Computed values

Si(100)-(2×1) with every dimer capped by one NH<sub>2</sub> and one H, the NH<sub>2</sub> groups aligned on one side of the row, surface Si atom (bonded to H and 2 Si, and to C of the adsorbate; 1.6 Å below the adsorbate-free surface's top heavy atom) beside reacted hexafluoroacetylacetone (enol) (inserted into a surface Si-Si bond), at a coverage of 0.85/nm²
functional: r2SCAN+rVV10
remark: other products may be lower
Si–H bond length: 1.50 Å
smallest bond length d(Si–Si): 2.35 Å
d<sub>max</sub>(Si–Si): 2.36 Å
Si–C bond length to the adsorbate: 1.97 Å

clean β-Si<sub>3</sub>N<sub>4</sub>(0001) surface, surface Si atom (bonded to H and 3 N; 0.2 Å below the adsorbate-free surface's top heavy atom) beside reacted AsH3 (split into AsH (on N and Si), H (on Si) and H (on N)), at a coverage of 0.67/nm²
functional: r2SCAN+rVV10
remark: the surface is metastable, as it has a lower form; other products may be lower
Si–H bond length: 1.46 Å
d<sub>min</sub>(Si–N): 1.72 Å
longest Si-N bond distance: 1.79 Å

Ru(0001) surface with a 1/4 ML p(2×2) oxygen adlayer in hcp hollow sites, Si atom (bonded to H and 2 N, and to 2 Ru of the surface) of intact adsorbed SiH2(NEt2)2, at a coverage of 0.57/nm²
functional: r2SCAN+rVV10
remark: partly dissociated, with a bond stretched by over 18%; at best metastable, as a reacted form is lower; a bond of the surface opens
Si–H bond length: 1.69 Å
d<sub>min</sub>(Si–N): 1.71 Å
longest Si-N bond distance: 1.80 Å
distance from Si to the nearest surface Ru atom: 2.31 Å
longest Si–Ru bond length to the surface: 2.42 Å
height h above the top non-H atom of the adsorbate-free slab: 0.8 Å

α-cristobalite SiO<sub>2</sub>(101) with 4.9 Q³ silanols/nm², Si atom (in CH5O3Si; bonded to H, O and C, and to O of the surface) of the adsorbed product of the step O-SiH2Me* + O3 → O-SiHMe(OOOH)* (earlier: SiH3Me binds at O-H and loses H as H2), at a coverage of 0.61/nm²
functional: r2SCAN+rVV10
remark: the product may have lower forms
Si–H bond length: 1.48 Å
Si–O bond length: 1.67 Å
Si–C bond length: 1.84 Å
bond length between adsorbate Si and surface O: 1.64 Å
height h above the top non-H atom of the adsorbate-free slab: 1.3 Å

pristine cobalt (0001) substrate, Si atom (in SiH; bonded to H, and to 3 Co of the surface) of the adsorbed product of the step SiH2* → SiH* + H* (earlier: SiH4 dissociates at its bond to H, then the fragment gives H to the face), at a coverage of 1.19/nm²
functional: r2SCAN+rVV10
remark: the product may have lower forms
Si–H bond length: 1.49 Å
bond length between adsorbate Si and surface Co: 2.21 Å
height h above the top non-H atom of the adsorbate-free slab: 1.8 Å

clean wurtzite ZnO(10-10), Si atom (in C4H13N2Si; bonded to H and 2 N, and to O of the surface) of the adsorbed product of the step SiH(NMe2)3 → SiH(NMe2)2* + NMe2*, at a coverage of 0.75/nm²
functional: r2SCAN+rVV10
remark: the product may have lower forms
Si–H bond length: 1.47 Å
d<sub>min</sub>(Si–N): 1.70 Å
longest Si-N bond distance: 1.81 Å
bond length between adsorbate Si and surface O: 1.64 Å
height h above the top non-H atom of the adsorbate-free slab: 1.7 Å